- Ba2ZrTiO6 [P4mm], Nb substituting for Zr, 1 in 4: DD-PBE0 calculated HOMO-LUMO gap 0.000 eV